Computed values

crystal; symmetry; case; functional; remark; result
clean Cu(111); -; "Co atom (bonded to 5 C, and to Cu of the surface; one of 2 alike) of intact adsorbed Co2(CO)8, θ = 1.14 nm⁻²"; r2SCAN on r2SCAN+rVV10 geometries; at best metastable, as a reacted form is lower; "initial-state Bader charge of Co (no core hole) 0.55 e; Bader charge on Co in the core-hole state, including the charge of the hole 0.42 e; adsorbate Bader electron gain in the core-hole state (overstates charge transfer) 0.97"
amorphous Ga-Zn-O with Ga:Zn = 1:5; -; "O atom (bonded to 1 Ga and 3 Zn; 3.76 Å from the defect) at an O vacancy (charge +2; the missing O was bonded to 4 Zn; nearest metals Zn at 2.1 Å, Zn at 2.4 Å, Zn at 2.5 Å, Zn at 2.5 Å and Zn at 3.0 Å)"; HSE06 on r2SCAN geometries; "such values missed their lab check; a learned potential made the glass"; C_Q(¹⁷O) -2.07 MHz
H2O2-mediated oxidation of the Si-Si bond of SiF3-SiF3 (cluster model for Si) in water; -; 3 additional explicit water molecules, 1 M etchant, stepwise oxidation, alternative to the lowest pathway found; ωB97M-V/C-PCM//B3LYP-D4; this method missed its lab check; overall free-energy barrier ΔG‡ (25 °C, largest climb from the reactants or any earlier minimum) 23.8 kJ mol⁻¹
reaction TiO(CH3CH(CH3)O)* → Ti(CH3CH(CH3)O)* + O* on N/Ti-terminated TiN(100); -; -; r2SCAN+rVV10//rev-vdW-DF2; the same calculation in rev-vdW-DF2 missed its lab check; ETS − EIS, with the adsorbed reactant as initial state 2.83 eV
BN; F-43m; interstitial Mo, neutral, 1e20 defects/cm³; PBEsol (partly with r2SCAN force constants) + T-matrix and Boltzmann transport; "the same calculation in r2SCAN missed its lab check; from a small supercell, whose images affect the defect strongly"; "mean phonon-defect scattering rate τ⁻¹ at a frequency of 3 THz 12 ns⁻¹; mean phonon-defect scattering rate τ⁻¹ at a frequency of 4 THz 120 ns⁻¹; mean phonon-defect scattering rate τ⁻¹ at a frequency of 6 THz 490 ns⁻¹; mean phonon-defect scattering rate τ⁻¹ at a frequency of 8 THz 420 ns⁻¹; mean phonon-defect scattering rate τ⁻¹ at a frequency of 12 THz 350 ns⁻¹; mean phonon-defect scattering rate τ⁻¹ at a frequency of 16 THz 270 ns⁻¹"
trigonal Ta2C; P-3m1; substitutional iron impurity at the tantalum site; optB86b-vdW on r2SCAN geometries; -; local magnetic moment on Fe 1.87 μ_B
HfZrO4; Pc; yttrium–strontium complex (Y_Hf–Sr_Hf), polar orthorhombic phase, Hf and Zr in alternate (001) planes, charge -1, atom: O with 1 O at 1.49 Å, 1 Zr at 2.14 Å, 1 Y at 2.24 Å and 1 Sr at 2.48 Å, 2.2 Å from the defect; HSE06 ΔSCF on r2SCAN geometries; such values missed their lab check; "O 1s core-level shift relative to the same site in the perfect crystal 3.05 eV; O 1s core-level binding energy shift relative to the average over O sites in the perfect crystal 2.81 eV"
amorphous In-Zn-O with In:Zn = 1:3; -; "O atom (bonded to 3 In and 2 Zn; to 3 In and 1 Zn without the defect; 3.08 Å from the defect) at interstitial H (charge -1; as a hydroxyl; nearest metals In at 2.6 Å, Zn at 2.7 Å, In at 2.7 Å, Zn at 2.9 Å and Zn at 2.9 Å)"; r2SCAN; "such values missed their lab check; a learned potential made the glass; it may ionize in a larger cell; metals trap two of the electrons, and in HSE06 such forms are almost never as stable as charge +1; includes a lasting rearrangement of the glass; the sign means little, as η is near 1"; "C_Q(¹⁷O) -1.40 MHz; asymmetry ηQ of the quadrupole coupling tensor 0.96"
amorphous In-Ga-Zn oxide (In:Ga:Zn = 2:1:1); -; In atom (bonded to 6 O at 2.07 to 2.23 Å) (the lower in coupling of 2 such), defect-free, quenched sample 8; HSE06 on r2SCAN geometries; "such values missed their lab check, which had only other elements; a learned potential made the glass"; ¹¹⁵In quadrupolar coupling constant C_Q -158 MHz
orthorhombic Mo2C; Pbcn; manganese interstitial migration, setting with a shortest and b longest; r2SCAN; "not checked against measurements; a lower path may be missing"; "migration energy along [001] 0.91 eV; migration barrier in all three dimensions 0.96 eV; formation energy of the highest transition state for Mn migration, referenced to bulk Mn 5.01 eV"
P(ads) on the Rh (111) facet; -; most favorable site, 1.8 P atoms nm⁻²; BEEF-vdW on rescaled rev-vdW-DF2 geometries; the same calculation in rev-vdW-DF2 missed its lab check on pure metals; energy change on dissociating gaseous PH3 into one P adatom and 3/2 H2(g) (negative if energy is released) -2.05 eV
sapphire (Al2O3); -; substitutional germanium impurity at the aluminum site, spin-polarized, total moment 0 μB at charge state +1 and 1 μB at charge state 0; r2SCAN; "one charge is never the lowest (negative U); from an extrapolated curve; such barriers missed their lab check, and real ones can be far lower"; "classical electron capture barrier at charge +1 from the configuration coordinate diagram 0.00 eV; electron capture barrier from Marcus theory (initial charge state +1) 0.00 eV; Marcus activation energy for hole capture by the defect in charge state 0 1.22 eV"
(10-10) face of GaN with all outermost Ga singly NH2-terminated and all outermost N singly H-terminated; -; "reaction N-GaMe2* + NH3 + NH3 → N-GaMe(NH2)* + CH4 + NH3 (co-reactant's ligand exchange; following N-H* + GaMe3 → N-GaMe2* + CH4; the grafted Ga is bonded to one N and one NH2 of the surface), periodic cell with a 0.99 nm² cross section"; HSE06-D3(BJ)//r2SCAN+rVV10; not checked against measurements; "E_ads of both molecules co-adsorbed before reaction, negative when bound -0.95 eV; E(separated products) − E(separated reactants) 0.00 eV; energy of reaction ΔEr at the most favourable site studied (reactants and products both separated) -0.74 eV; reaction energy from isolated reactants to adsorbed products (before desorption) -0.72 eV; E_des (both gaseous products) 0.72 eV"
amorphous In-Ga-O with In:Ga = 1:5; -; "O atom (bonded to 3 Ga; 2.02 Å from the defect) at an O vacancy (charge +2; the missing O was bonded to 3 Ga; nearest metals Ga at 1.7 Å, Ga at 2.1 Å, Ga at 2.2 Å, Ga at 2.5 Å and Ga at 3.3 Å)"; HSE06 on r2SCAN geometries; "such values missed their lab check; a learned potential made the glass"; C_Q(¹⁷O) -2.51 MHz
gas-phase dissociation ScH(iPr)2⁺ → Sc(iPr)2 + H⁺; -; -; ωB97M-V//ωB97X-D3(BJ); not checked against measurements; dissociation energy at 0 K 9.77 eV
monoclinic InGaZnO4; P2/m; oxygen–gallium divacancy (v_O–v_Ga), with an ordered cation distribution, O site with local environment 2 Ga + 2 Zn, mean neighbour distance 1.99 Å, net spin moment 1 μB when the charge is +2 and 2 μB when it is +1, in a metastable geometry when it is +2; HSE06; "may be a broken-symmetry spin state; one charge is never the lowest (negative U); the carrier's state changes on the way, so the curve is extrapolated; from an extrapolated curve; such barriers missed their lab check, and real ones can be far lower"; "classical electron capture barrier at charge +2 from the configuration coordinate diagram 0.85 eV; electron capture barrier from Marcus theory (initial charge state +2) 0.78 eV"
ZrSiO4; I41/amd; Al on Si's site, charge +1, spin 1, about C2 symmetry, nucleus: O with 1 Si at 1.63 Å and 2 Zr at 2.14 to 2.28 Å, 2.81 Å from the atom with the most spin, mean of 2 alike; r2SCAN on HSE06 geometries; "a lower, rearranged state exists; in a test radical the isotropic part was over 25% off the all-electron value"; "Fermi contact hyperfine coupling a_iso of ¹⁷O -2.24 MHz; axial component of the ¹⁷O hyperfine tensor, (A∥ − A_iso)/2 -3.18 MHz"
Si–Si bond scission in SiH3-SiH3 (Si cluster model) by aqueous NH2O⁻; -; 3 extra explicit H2O, [etchant] = 1 M, associative pathway; ωB97M-V/SMD//B3LYP-D4; this method missed its lab check; "ΔE_elec of the reactant complex vs. separated reactants -32.2 kJ mol⁻¹; electronic energy ΔE of the first intermediate (an adduct) with the separated reactants as zero -47.5 kJ mol⁻¹; Eel(INT2, bond cleaved, new group on the center) − Eel(separated reactants) -14.9 kJ mol⁻¹; electronic energy ΔE of the third TS (transfer of H) measured from the isolated reactants -2.3 kJ mol⁻¹; electronic energy of the post-reactive complex measured from the reactants at infinite separation -133.6 kJ mol⁻¹"
adsorbate-free GaAs(110); -; "etch step (*As)2(*AsF)GaF → the surface without it + GaF(g) (GaF leaving; once the site has reacted with 1 F2), periodic slab with a lateral area of 1.35 nm²"; r2SCAN+rVV10; its k-points omit Γ, so the gap may be too wide; "energy of the highest occupied state of the initial slab, referenced to vacuum -5.97 eV; slab LUMO energy vs. vacuum before the reaction step -4.26 eV; highest occupied energy level of the slab relative to vacuum after the reaction step and removal of any gaseous product -5.65 eV; slab LUMO energy vs. vacuum after reaction, with any gas-phase product removed -4.28 eV"
single Pb atom on freestanding monolayer 1H-MoSe2 with one Mo and three adjacent Se atoms removed from the upper face; -; -; r2SCAN+rVV10; this method missed its lab check; "E_ads at the most favorable site, referenced to the isolated atom, positive for binding 3.12 eV; ETS − E_free atom for penetration through the sheet -1.97 eV; ΔE at the most stable site vs. bulk Pb -0.02 eV; transition-state energy for passing through the sheet, relative to bulk Pb 1.13 eV; relative energy of the deepest site (zero: adatom on pristine sheet) -2.07 eV; energy at the top of the pass-through path measured from the adatom state on the pristine monolayer -0.91 eV"
amorphous SiO2 with 4.1 OH per nm²; -; "band of the C-H stretch of CH2 bonded to C and N (the 2nd highest in wavenumber of 3 such; one mode per cell) at the reacting site after the step O-H* + SiMe3(NC4H8) → O-SiMe2(NC4H8)* + CH4, 1.5 nm² cell"; r2SCAN+rVV10; "such values missed their lab check in r2SCAN+rVV10; one small patch, and a learned potential made the glass; the product may have lower forms"; "harm. freq. 3015 1/cm; fundamental frequency in the Morse oscillator model 2887 1/cm; harmonic vibrational frequency upon H-to-D isotopic substitution 2199 1/cm"
single zirconium atom on free-standing monolayer 1H-MoS2 with O in place of both S atoms of one column; -; -; RPBE on r2SCAN+rVV10 geometries; "the same calculation in r2SCAN+rVV10 missed its lab check; a lower state that displaces an atom of the sheet isn't counted"; "E_ads at the most favorable site, referenced to the isolated atom, positive for binding 3.52 eV; relative energy of the deepest site (zero: adatom on pristine sheet) -1.00 eV"
β-phase Si3N4 (0001) surface functionalized with OH at 6.0 groups/nm² and NH at 6.0 groups/nm²; -; "etch step (*N)Si(OH)3 + H2O(g) + H2O(g) → *NH + H2O(g) + Si(OH)4(g) (H2O breaking the last Si-N back bond, with a second H2O as the proton's relay; once the site has reacted with 2 H2O), periodic slab with a lateral area of 1.50 nm²"; r2SCAN+rVV10; "one edge is a state of the slab's back; the reference surface relaxed to a lower form; the surface is metastable, as it has a lower form"; "energy of the highest occupied state of the initial slab, referenced to vacuum -6.47 eV; slab LUMO energy vs. vacuum before the reaction step -1.83 eV; highest occupied energy level of the slab relative to vacuum after the reaction step and removal of any gaseous product -6.43 eV"
GaAlSb2; P-4m2; Cd on Ga's site, an ordered alloy; HSE06; -; "nearest-neighbour Cd–Sb distance, charge state 0 2.75 Å; off-center distance of the Cd dopant, charge state 0 0.01 Å; nearest-neighbour Cd–Sb distance, charge state -1 2.76 Å; off-center distance of the Cd dopant, charge state -1 0.01 Å"
NiSi2; Fm-3m; fluorite-type structure, in tension along [110], other stresses relaxed; r2SCAN; past the first instability in r2SCAN; "ε_trans along [001] at ε_axial = +17.5% -6.3 %; ε_trans along [001] at ε_axial = +20% -6.4 %; ε_trans along [001] at ε_axial = +22.5% -6.1 %; ε_trans along [001] at ε_axial = +25% -5.1 %; ε_trans along [001] at ε_axial = +27.5% -0.5 %"
surface reaction N2O* → NO* + N* over Ru(0001) at a Me-amd coverage of 3.1 per nm²; -; 1.59 nm² cell, Me-amd: N,N'-dimethylacetamidinate; harmonic transition-state theory on r2SCAN+rVV10//rev-vdW-DF2; the same calculation in rev-vdW-DF2 missed its lab check on clean surfaces' barriers; "log10 of the forward rate constant in s⁻¹ at 200 °C 10.2; log10 of the forward rate constant in s⁻¹ at 300 °C 10.7; log10 of the forward rate constant in s⁻¹ at 400 °C 11.1; log10(reaction probability per collision from the gas) at 300 °C, site blocking by the layer ignored 0.0"
a-InGaZnO (In:Ga:Zn = 5:1:3); -; "In atom (bonded to 5 O and 1 H; to 5 O without the defect; 1.94 Å from the defect) at an O vacancy holding two H (charge 0; as two H on metals; the missing O was bonded to 2 In and 2 Zn; nearest metals In at 2.1 Å, Zn at 2.3 Å, In at 2.4 Å, Zn at 2.6 Å and Zn at 3.7 Å)"; r2SCAN; "such values missed their lab check, which had only other elements; a learned potential made the glass"; "¹¹⁵In quadrupolar coupling constant C_Q 191 MHz; asymmetry ηQ of the quadrupole coupling tensor 0.51"
BAs (space group F-43m) doped with Sn to 1.1×10²¹ cm⁻³ (3.12% substitution of B); -; non-SOC calculation, ordered array of neutral impurities, host at its undoped r2SCAN lattice constants; LAK on r2SCAN geometries; not checked against measurements; EF − E_CBM of the pure host at equal electron concentration with a homogeneous compensating background charge 0.292 eV
aqueous cleavage of the Ge-Ge bond of Ge(OH)2-Ge on an edge of a ten-atom cage cut from germanium and capped with H, as on a (100) face (a cluster model of germanium) by F⁻; -; 3 extra explicit H2O, [etchant] = 1 M, associative pathway; r2SCAN-D4/SMD//B3LYP-D4; "this method missed its lab check; ωB97M-V's barriers for Ge and SiGe are far above those from measured etch rates"; "overall free-energy barrier ΔG‡ (25 °C, largest climb from the reactants or any earlier minimum) 99.2 kJ mol⁻¹; common logarithm of the transition-state theory (TST) rate per bond per second in 1 molar etchant at 25 °C -4.6"
attack of H2O2 on the oxidized zirconium nitride surface model ZrF3-NH2 in water that cleaves Zr–N and leaves O–O intact; -; extra explicit waters: 3, etchant: 1 M, path: new group binds to the metal first; B3LYP-D4/C-PCM; "this method missed its lab check; the metal has fewer neighbors than in many solids, so may react far more easily than its film; the metal may hold too few waters; ωB97M-V's barriers on metals are below measured ones"; free energy rise between the two structures that determine the ωB97M-V barrier (25 °C) 54.7 kJ mol⁻¹
Si dangling bond backed by two Si and one Ge near the interface of the HfO2/SiO2 stack on Si0.75Ge0.25(001) strained to Si; -; 0.4 Å into the Si0.75Ge0.25 from interface 1, the upper (001) face of Si0.75Ge0.25 against SiO2, total charge 0, reaction: Si-H + HF → Si-F + H2; HISS; "one path at one site in one model; the molecule starts bonded to another atom; not checked against measurements"; "Ea,fwd 2.48 eV; energy of the final state relative to the initial state -0.20 eV"
cubic AlAs; F-43m; beryllium on the aluminum sublattice at the As-core 30° Shockley partial dislocation, Burgers vector 1/6⟨112⟩, line along ⟨110⟩, glide plane (111), core structure: glide set, with its core atoms paired along the line, one defect per 16.1 Å of line; r2SCAN; "this method missed its lab check in Si; includes the potential of a charged line, which depends on the cell"; binding energy to the dislocation in charge state -1 (positive = attractive) 0.31 eV